Calculated properties

formula, space group, case, theory, remark, result
Sr6Rh2Ag (11-20) surface, P-31m, d_slab = 11.0 Å, DFT-PBEsol, -, "near-Fermi-level density of states (DOS, window half-width ≈ 0.2 eV) 0.746 states/eV per atom"
MgPd2As (001) surface, Cmcm, d_slab = 14.4 Å, DFT (LDA), -, "near-Fermi-level density of states (DOS, window half-width ≈ 0.2 eV) 0.423 states/eV per atom"
CaYRhGa, Amm2, -, DFT-PBEsol, -, "near-Fermi-level density of states (DOS, window half-width ≈ 0.2 eV) 0.677 states/eV per atom; average Fermi velocity 3.597 10⁵ m/s; Voigt–Reuss–Hill shear modulus 22.86 GPa; Hill-averaged Young's modulus 61.31 GPa; Poisson's ratio (Voigt–Reuss–Hill average) 0.341; longitudinal sound speed in the polycrystalline material 4.125 km s⁻¹"
VRu, -, "(110) slab, approx. thickness 8 Å, Cu instead of the outermost Ru", DFT-r2SCAN, -, "near-Fermi-level density of states (DOS, window half-width ≈ 0.2 eV) 0.891 states/eV per atom; spin polarisation of the electronic states near the Fermi level 53.04 %; largest local spin magnetic moment μ_spin 2.107 μB"
BaGaSbF (100) surface, P4/nmm, d_slab = 7.2 Å, DFT-HSE06, doubtful, "near-Fermi-level density of states (DOS, window half-width ≈ 0.2 eV) 0.134 states/eV per atom"
Ba2MoO4 (001) surface, I4/mmm, d_slab = 6.7 Å, DFT-r2SCAN, -, "near-Fermi-level density of states (DOS, window half-width ≈ 0.2 eV) 0.522 states/eV per atom"
Ti4CoAg (101) surface, P4/mmm, d_slab = 11.3 Å, DFT-PBEsol, -, "near-Fermi-level density of states (DOS, window half-width ≈ 0.2 eV) 0.899 states/eV per atom; largest local spin magnetic moment μ_spin 0.000 μB"
YRh2As2 (100) surface, P4/nmm, d_slab = 6.2 Å, DFT-r2SCAN, -, "near-Fermi-level density of states (DOS, window half-width ≈ 0.2 eV) 0.728 states/eV per atom"